Computed values

Q: What does DFT-r2SCAN give for interstitial N paired with Mg substituting for Cu in Cu (#225) (separated by 3.05 Å, 3 host atoms adjacent to both, 6 Cu around N, 108-site supercell)?
A: The relaxation volume change ΔV_rel on pairing is 0.2 Å^3, the largest displacement among the host lattice atoms is 0.18 angstrom, the q_Bader(Mg) is 1.53 e, the d_min(Mg-Cu) is 2.57 angstrom, the displacement of Mg from the ideal lattice site is 0.01 angstrom and the q_Bader(N) is -1.22 e.